We ran RPBE on Nb7Pt6 (No. 166) (same cell size and shape as Nb7Ni6) and found that its computed VBM–CBM gap is 0.00 eV.